Simulation summary

According to r²SCAN (VASP), Pb on Si's site at the quadruple Shockley stacking fault (4,4) on (0001) in SiC (P63mc) (4H polytype, Zhdanov numbers counted towards the Si face, charge 0) has a ΔV_rel at a site remote from the fault plane of 12.4 Å³.
According to DD-r²SCAN, a manganese substitutional on titanium in anatase TiO2 (I41/amd) (ground-state configuration in each charge state) (remark: not checked against measurements) has a relaxation volume in charge state -1 with the Fermi level at the valence band maximum of 1.3 Å³ and a relaxation volume ΔV_rel of the -1 charge state, Fermi energy at the conduction band edge of 1.5 Å³.